DFT results

| Compound | Method | Remark | Reaction energy with each species adsorbed separately [eV] |
|---|---|---|---|
| *CH2CCH2 → *CH2CCH + *H over Ru(0001) | rev-vdW-DF2 | not checked against measurements | -0.50 |
| the reaction MoCl5* + Al* → MoCl4* + AlCl* on Mo(321) | rev-vdW-DF2 | this method puts whole depositions too far uphill | -0.69 |